## Sc₈Te₃Se₅ in Imm2
OFR2 results
remark: doubtful: it includes the strain energy of another functional's geometry
ΔE_mix vs. P63/mmc ScTe and P63/mmc ScSe: 43.92 meV atom⁻¹